Calculated properties

intermetallic CaAgZn [C2/m, No. 12]
functional: r²SCAN
volume per atom: 21.8 Å³/atom

intermetallic V3Fe3Al2 [R3m, No. 160]
functional: r²SCAN
Re(ε) at 633 nm: 12
imaginary dielectric function ε_2(633 nm): 42

As2FeO7Zn [P21/c, No. 14]
functional: r2SCAN+U shifted to the HSE06 gap
n(0): 1.84
ion-clamped dielectric constant: 3.40
refractive index at a wavelength of 589 nm: 1.88
long-wavelength Δn: 0.045
optical anisotropy Δn (589 nm): 0.047
threshold energy for direct absorption of 1 per micrometer: 3.95 eV

ordered Ga0.75Al0.25Se [P63mc, No. 186]
functional: HSE06
calculated band gap E_g: 1.83 eV

intermetallic Sc4Pd3Ag [P4/mmm, No. 123]
functional: r²SCAN
remark: metallic, and in good metals electrons carry most of the heat
B/G ratio: 2.78
longitudinal wave speed c_L: 4.91 km/s
sound velocity v_T (shear mode): 2.42 km/s
average sound velocity: 2.72 km/s
Debye temp.: 307 K
lower limit of lattice thermal conductivity: 0.78 W/(m·K)

YPd2In7 [I4/mmm]
functional: r²SCAN
g(E_F): 0.30 per eV per atom

C24H36F3NO2 [P1, No. 1]
functional: r2SCAN+rVV10
C24: -2.0 GPa
C25: 0.5 GPa
C26: -1.3 GPa
C34: -1.2 GPa
C35: -3.7 GPa
C36: 1.5 GPa

zinc iron fluoride (ZnFe2F6) [P42/mnm, No. 136]
functional: r2SCAN+U
magnetization M: 0.00 μB per atom

SrAgSn [Imm2]
functional: r²SCAN
K_0: 47 GPa

FrSiH3 [Pnma]
functional: r²SCAN
m_h* along c: 0.99 m_e
hole effective mass along b: 1.1 m_e
effective hole mass parallel to a: 1.1 m_e

intermetallic YZrRu2 [P4/mmm, No. 123]
functional: r²SCAN
Y 4d electron count per atom (filled states): 2.1
barycentre of the filled part of the Y 4d band referenced to the Fermi energy: -1.97 eV
Zr 4d electron count per atom (filled states): 2.9
barycentre of the filled part of the Zr 4d band referenced to the Fermi energy: -2.39 eV
Ru 4d electron count per atom (filled states): 7.4
barycentre of the filled part of the Ru 4d band referenced to the Fermi energy: -1.90 eV

B2S4Sr [R-3, No. 148]
functional: r2SCAN shifted to the HSE06 gap
threshold energy for direct absorption of 1 per micrometer: 3.94 eV
calculated onset–gap separation (E_onset − E_gap): 0.00 eV
threshold energy for direct absorption of 10 per micrometer: 4.07 eV
linear absorption coefficient (direct transitions, 589 nm): 0.00 per μm
photovoltaic efficiency limit of a 0.5 μm film from direct optical transitions: 0.1 %

yttrium magnesium sulfide (Y4MgS5) [I4/m, No. 87]
functional: r²SCAN
Y-site V_zz: 1.49 ×10²¹ V/m²
electric field gradient asymmetry η at the yttrium nucleus: 0.30
Mg-site V_zz: 0.74 ×10²¹ V/m²
electric field gradient asymmetry η at the magnesium nucleus: 0.00
absolute value of the nuclear quadrupole coupling constant of magnesium: 3.55 MHz
highest ν_NQR(Mg): 1.07 MHz

C7H11N3O4 [P21, No. 4]
functional: r2SCAN+rVV10 shifted to the HSE06 gap
n(0): 1.62
ion-clamped dielectric constant: 2.63
refractive index at a wavelength of 589 nm: 1.64
long-wavelength Δn: 0.170
optical anisotropy Δn (589 nm): 0.185
Abbe's number: 46

RbVBrCl4 [C2/m]
functional: r2SCAN+U+rVV10
conduction-band density-of-states effective mass: 11 m_e
N_c at 300 K: 8.9e+20 cm⁻³
energy offset of the next same-spin conduction band: 0.01 eV
absolute energy difference between the majority- and minority-spin conduction band edges: 0.77 eV
m_h*: 14 m_e
hole DOS effective mass: 7.7 m_e

At3Br3Ce2 [P-6, No. 174]
functional: r2SCAN+rVV10 shifted to the HSE06 gap
n(0): 2.13
ion-clamped dielectric constant: 4.54
refractive index at a wavelength of 589 nm: 2.20
long-wavelength Δn: 0.051
optical anisotropy Δn (589 nm): 0.059
Abbe's number: 23

AsSc4SeTe2 [P2/m, No. 10]
functional: r²SCAN
product of resistivity and electron mean free path along the least favourable axis: 41.0 ×10⁻¹⁶ Ω m²

barium mercury antimonide (BaHg3Sb) [I4mm, No. 107]
functional: r2SCAN+rVV10
product of resistivity and electron mean free path along the least favourable axis: 59.4 ×10⁻¹⁶ Ω m²

intermetallic MgRuCuZn [Pmmm, No. 47]
functional: r²SCAN
absolute value of the nuclear quadrupole coupling constant of ruthenium: 17.0 MHz
highest ν_NQR(Ru): 4.60 MHz
Cu-site V_zz: 6.38 ×10²¹ V/m²
electric field gradient asymmetry η at the copper nucleus: 0.11
absolute value of the nuclear quadrupole coupling constant of copper: 33.9 MHz
highest ν_NQR(Cu): 17.0 MHz

CaAg4Al8Si [P4mm]
functional: r²SCAN
d_NN(Ag–Si): 2.48 Å
d_NN(Ag–Al): 2.58 Å
d_NN(Ca–Si): 3.24 Å

thallium indium gallium chloride (Tl2InGaCl6) [R-3, No. 148]
functional: r2SCAN+rVV10 shifted to the HSE06 gap
refractive index perpendicular to the c axis at 589 nm: 2.15
index of refraction along c at a wavelength of 589 nm: 2.07

strontium platinum silicide (SrPtSi) [P213, No. 198]
functional: r²SCAN
Re(ε) at 633 nm: 4.2
imaginary dielectric function ε_2(633 nm): 18

intermetallic Na2HgPb [F-43m, No. 216]
functional: r²SCAN
mean Bader charge on sodium atoms: 0.79 e
mean Bader charge on mercury atoms: -0.85 e
mean Bader charge on lead atoms: -0.73 e

In2S2Se [P-3m1, No. 164]
functional: r2SCAN+rVV10 shifted to the HSE06 gap
calculated onset–gap separation (E_onset − E_gap): 0.44 eV
threshold energy for direct absorption of 10 per micrometer: 2.85 eV
linear absorption coefficient (direct transitions, 589 nm): 5.5 per μm
photovoltaic efficiency limit of a 0.5 μm film from direct optical transitions: 20.0 %